At the r2SCAN+D3(BJ) level, ZrGeO₄ in P4/nbm (+2% biaxial strain in the (001) plane, other dimensions held) shows a computed Eg^dir of 3.954 eV.
At the r2SCAN level, Sr₂CaPBi in P4/mmm (at 6 GPa) shows a computed Eg^dir of 0.457 eV.